Computed values

According to HSE06@PBE, the neutral F interstitial in HfZr3O8 (#121) (24-atom cell) has a calculated energy gap between occupied and unoccupied states of 3.091 eV, a total spin moment m_s of the cell of 1 μB and a maximum local spin moment of 0.314 μB. At the PBE level, a (001) film of MnAlGe (about 12 Å thick, with Mg for the outermost Al) shows a magnetic moment per atom of 0.64 μB/atom.